Crystal & Space group & Case & Functional & Remark & Magnetic moment [μB per atom] & experiment \\
\hline
Rb$_2$CuCrCl$_6$ (rubidium copper chromium chloride) & P$\bar{3}$m1, trigonal & spiral magnetic structure, 120° turn angle & r2SCAN meta-GGA & - & 0.00 & - \\
ZrMnZn3Hg & R3m & +0.8% uniaxial strain along [0001] & HSE12s & - & 0.58 & - \\
Ba2 Fe1 Mo1 O6 & P4/mmm, No. 123 & - & TASK & - & 0.52 & Ba2 Fe1 Mo1 O6 (cubic double perovskite): saturation moment per atom = 0.36 μB (polycrystal, slight Fe/Mo disorder, annealed 1300 C, magnetization) \\
elemental iron (Fe) & Fm$\bar{3}$m, cubic & shear strain of +3.6% between the [001] and [110] directions & r2SCAN-L & - & 1.04 & unstrained Fe (bcc, Im-3m): saturation moment per atom = 2.219 μB \\
NaErO$_2$ (sodium erbium oxide) & I4$_1$/amd, tetragonal & - & GGA-PBEsol & - & 0.75 & - \\
SrMnSeO6 & P312 & - & r2SCAN meta-GGA & - & 0.33 & - \\
intermetallic MnRhNiZn & Pmmm, orthorhombic & - & GGA-PBEsol & - & 1.04 & - \\
Pd12CoSn3 & P4/mmm & - & r2SCAN meta-GGA & - & 0.21 & - \\
Mn$_2$Pd$_4$SiGe & Amm2, orthorhombic & FM & MS-B86bl & - & 1.07 & - \\
intermetallic FeCo$_7$ & Fm$\bar{3}$m, cubic & - & PBEsol+SOC & - & 1.73 & - \\
V$_2$SnPt$_2$S$_{10}$ (vanadium tin platinum sulfide) & Cm, monoclinic & constrained to the V$_2$SnPt$_2$Se$_{10}$ lattice & rVV10 & - & 0.14 & - \\
PuGe$_2$ (plutonium germanide) & C2/c, monoclinic & uniaxial strain ε = +1.5% along [001] & r2SCAN meta-GGA & - & 0.00 & - \\
intermetallic Mn$_2$Ru$_3$Pt$_2$Ni$_3$ & P4/mmm, tetragonal & - & GGA-PBEsol & doubtful: a reported test of magnetic order or of stability may not show what is said of it & 0.60 & - \\
TiIn2AlO6 & R3 & -1% biaxial strain in the (0001) plane & r2SCAN-L & - & 0.09 & - \\
V$_2$Hf$_2$O$_7$ (vanadium hafnium oxide) & C2/m, monoclinic & - & HSE06 hybrid DFT & - & 0.36 & - \\
Mn$_2$Co$_4$AlSi (manganese cobalt aluminum silicide) & R$\bar{3}$m, rhombohedral & - & r2SCAN meta-GGA & - & 1.13 & - \\